At the HSE06+BSE level, AlGaTa2O8 (Cm) shows a binding energy E$_b$ of the lowest-energy direct exciton of 1.382 eV, an E$_{opt}$ (first bright exciton) of 4.963 eV and a real part of the complex refractive index at 589 nm with excitonic effects of 1.990. At the hybrid DFT (HSE06) level, Zn$_2$OCl$_2$ (Fddd) (uniaxially strained by +1% along [001]) shows a largest Cl–ligand distance in the first coordination shell of 2.444 Å and an average strain perpendicular to the loading direction of -0.586 %. At the AM05 level, PbMgS2 (P3m1) shows a computed VBM–CBM gap of 1.20 eV. At the DFT (r2SCAN) level, Mn$_2$RuGa (P4/mmm) (at 4 GPa) shows a change in cell volume of -2.446 %. As measured, unstrained Ba0.5Sr0.5Nb2O6 (alloy, P4bm) has a smallest direct gap of 4.4 eV (photoelectrolysis quantum efficiency). According to DFT-PBEsol, BaSrNb4O12 (P2/m) (+2.4% biaxial strain in the (100) plane, other dimensions held) has a computed lowest direct bandgap of 2.979 eV. At the r2SCAN+D3(BJ) level, C$_2$H$_6$Zn (P2$_1$/c) (at 2 GPa) shows a m$_e$* of 0.94 m_e. At the DFT-PBEsol level, Tl$_2$Te (thallous telluride) (P$\bar{3}$m1) ((0001) in-plane biaxial strain of +4.5%, no out-of-plane cell relaxation) (remark: doubtful: two programs disagree under PBEsol) shows a computed VBM–CBM gap of 0.13 eV. According to PET-OMat-S (machine-learned potential), ZrCoSi$_3$ (Cmmm) has an atomic volume of 15.1 Å³/atom.